| Formula | Space group | experiment | Theory | Bulk modulus [GPa] |
|---|---|---|---|---|
| cubic W₂HfO₈ | - | bulk modulus 69 GPa (α, 298 K) | r2SCAN+rVV10 | 104 |
| Ca2GeO4 | Pnma | - | r2SCAN+U | 93 |
| Nb₃Si | No. 82 | - | r2SCAN | 185 |
| CrPSe3 | C2/m | - | r2SCAN+rVV10 | 34 |
| BiRh₃H | No. 221 | - | r2SCAN | 200 |
| NiSi₁₆N₃₁ | No. 146 | - | r2SCAN | 331 |
| ordered W₀.₈Mo₀.₂ | No. 166 | - | r2SCAN | 312 |
| AuSeO₃ | No. 2 | - | r2SCAN | 21 |
| MgBa₂AsP | No. 36 | - | r2SCAN | 39 |
| IrY₂O₆ | No. 14 | - | r2SCAN+rVV10 | 92 |
| Cd(C₅H₃O₂N₂)(N₃) | No. 14 | - | r2SCAN | 12 |
| Fe₂Sr₂O₅ | No. 55 | - | r2SCAN+rVV10 | 125 |